DFT results

Compound & Symmetry & System & Method & Remark & Formation energy E_f [eV] \\
\hline
Hf3Zr7Ga3Sb3 & P-62m & neutral Hf antisite on the Zr site (15-fold site), 32-atom cell, from the pure elements & MACE-MPA-0 (machine-learned potential) & - & 0.22 \\
ZrPd9Sb2 & P4/mmm & neutral Pd-site vacancy (site 4 of 4), 24-atom cell, from the pure elements & LAK & doubtful: it includes the strain energy of another functional's geometry & 0.97 \\
Sn2TeSe6 & - & neutral Sn-on-Se antisite (next to 1 Sn and 2 Te) in a sheet, 27-atom cell, from the pure elements & HSE06 & - & 0.81 \\
TiNbGaC & P-6m2 & neutral Ti-on-Nb antisite, 32-atom cell, from the pure elements & optB88-vdW & doubtful: it includes the strain energy of another functional's geometry & -0.50 \\
Ba3Mg2Cu2Sb4 & P-3m1 & neutral Ba-site vacancy (9-fold site), 44-atom cell, from the pure elements & r²SCAN & - & 4.29 \\
Sr2PdCu3Sn4 & P-4m2 & neutral Pd-on-Sn antisite (site 2 of 3), 30-atom cell, from the pure elements & rVV10 & doubtful: it includes the strain energy of another functional's geometry & -0.33 \\
Ga8N7P & Cm & neutral Ga vacancy (site 2 of 6), 32-atom cell, from the pure elements & r2SCAN+D3(BJ) & - & 4.21 \\
CaYIr4 & F-43m & neutral Ir-on-Y antisite, 24-atom cell, from the pure elements & LDA & doubtful: it includes the strain energy of another functional's geometry & 5.26 \\
Nb2FeB2 & P4/mbm & neutral B interstitial, 30-atom cell, from the pure elements & r²SCAN & doubtful: it includes the strain energy of another functional's geometry & 1.36 \\
Ba2NiP & R3m & neutral Ni antisite on the P site, 28-atom cell, from the pure elements & MACE-MPA-0 (machine-learned potential) & - & 2.58 \\
Hf2TiPt9 & P4/mmm & neutral Pt-site vacancy (site 3 of 4), 24-atom cell, from the pure elements & r²SCAN & - & 2.28 \\
ordered Sn1.5GeSi0.5N4 & R3m & neutral N-site vacancy (site 4 of 4), 56-atom cell, from the pure elements & HSE06 & doubtful: it includes the strain energy of another functional's geometry & 1.96 \\
FrInO2 & I-42d & neutral O-site vacancy, 32-atom cell, from the pure elements & SOGGA & doubtful: it includes the strain energy of another functional's geometry & 3.00 \\
SrPdPO5 & C2/c & neutral O-site vacancy (site 3 of 3), 32-atom cell, from the pure elements & PBEsol & - & 3.52 \\
MgLaRu & P31m & neutral H interstitial, 27-atom cell, from the pure elements & PBEsol & - & -0.74 \\
WSn3S5Se3 & Cm & neutral interstitial W, 24-atom cell, from the pure elements & r2SCAN-L & doubtful: it includes the strain energy of another functional's geometry & -0.22 \\
palladium ditelluride & Pnma & neutral Pd-site vacancy, 24-atom cell, Te-rich & r²SCAN & - & 0.62 \\
TiTa2Mo5 & I4/mmm & neutral Ta-site vacancy, 32-atom cell, from the pure elements & r2SCAN+SOC & - & 4.49 \\
TiSn3S6Se2 & P-3m1 & neutral S-site vacancy (site 3 of 3), 36-atom cell, from the pure elements & PET-OMat-S+D3(BJ) (machine-learned potential) & - & 1.60 \\
CuMnGaS3 & P1 & neutral S vacancy (next to 1 Cu, 1 Ga and 2 Mn), 36-atom cell, from the pure elements & PET-OMat-S+D3(BJ) (machine-learned potential) & - & 2.99 \\
CaMg8Rh4 & C2/m & neutral interstitial Rh, 26-atom cell, from the pure elements & HSE06 & doubtful: it includes the strain energy of another functional's geometry & -0.31 \\
Ti11Sb5 & C2 & neutral Ti-on-Sb antisite (site 2 of 2), 32-atom cell, Sb-rich & HSE06 & doubtful: it includes the strain energy of another functional's geometry & 2.83 \\
NbRhCu4 & F-43m & neutral Nb-on-Rh antisite, 24-atom cell, from the pure elements & PBEsol & - & 1.36 \\
Zr5Pb3As & P63/mcm & neutral Pb vacancy, 36-atom cell, from the pure elements & LDA & doubtful: it includes the strain energy of another functional's geometry & 4.00 \\
SrMgCu2 & P63/mmc & neutral C interstitial defect, 32-atom cell, from the pure elements & r2SCAN+SOC & - & 1.57 \\
ordered Sc0.375Ga0.375Al0.25N & P-4 & neutral N-site vacancy (next to 1 Al, 2 Ga and 1 Sc), 32-atom cell, from the pure elements & HSE06 & doubtful: it includes the strain energy of another functional's geometry & 3.99 \\
LaRhC2 & P41 & neutral Rh-site vacancy, 32-atom cell, from the pure elements & r²SCAN & - & 2.09 \\
LaNi2Al3 & P6/mmm & neutral Ni-site vacancy, 54-atom cell, from the pure elements & LDA & doubtful: it includes the strain energy of another functional's geometry & 1.29 \\
Cs2NiP2S6 & P21/c & neutral P antisite on the Ni site, 44-atom cell, from the pure elements & r2SCAN+rVV10 & doubtful: it includes the strain energy of another functional's geometry & 2.19 \\
ordered GaP0.25As0.5Sb0.25 & Amm2 & neutral Sb-site vacancy, 32-atom cell, from the pure elements & SevenNet-0 (machine-learned potential) & - & 1.58 \\
ordered Sn0.25Si0.75 & P3m1 & neutral Si-site vacancy (site 4 of 9), 36-atom cell, Si-rich & HSE06 & doubtful: it includes the strain energy of another functional's geometry & 3.97 \\
Hg2Zn2OF6 & Fd-3m & neutral Ar interstitial defect, 44-atom cell, from the pure elements & AM05 & doubtful: it includes the strain energy of another functional's geometry & 3.82 \\